LDA run on AbbA CaB stacking configuration of the parallel MgBr2-on-GaSe bilayer, stacking notation starts at the bottom, capitals mark anions, common in-plane lattice imposed on the layers (remark: not checked against measurements) finished: E_rel vs. AbbA BcA stacking = 1.76 meV per unit cell, vertical distance between the nearest atomic planes of adjacent layers = 3.158 Å, electrostatic potential difference (vacuum above minus vacuum below) = 143.8 mV, rigid-layer shear mode frequency = 13.9 cm⁻¹, interlayer breathing mode frequency in the rigid-layer approximation = 27.4 cm⁻¹
optB86b-vdW run on parallel bilayer of CdI2-type ZnCl2 on GaS in AbbA AbC stacking, stacking notation starts at the bottom, capitals mark anions, common in-plane lattice imposed on the layers (remark: not checked against measurements) finished: E_rel vs. AbbA BcA stacking = 55.26 meV per unit cell, vertical distance between the nearest atomic planes of adjacent layers = 3.657 Å, electrostatic potential difference (vacuum above minus vacuum below) = 37.3 mV
HSE06-D3(BJ) on r2SCAN+rVV10 geometries run on bilayer of PtSSe (Se-Pt-S from the bottom) on GaS midway between AbbA BcA and AbbA CaB stacking, stacking notation starts at the bottom, capitals mark anions, common in-plane lattice imposed on the layers (remark: not checked against measurements; sensitive to the layer spacing, which this method didn't relax) finished: E_rel vs. AbbA BcA stacking = 20.40 meV per unit cell